Computed values

* PKU-5 (Al4B6O15): r2SCAN+rVV10 volume 9.7 Å³/atom